Simulation summary

Calculations on Zr<sub>3</sub>S<sub>3</sub>SeTe<sub>2</sub> (space group No. 8) with r2SCAN+D3(BJ) yield an average volume per atom of 26.4 Å³ per atom.

Calculations on KTlH<sub>2</sub>I<sub>4</sub> (space group No. 97) with LDA yield a harmonic mean of the directional hole effective masses of 0.594 m₀.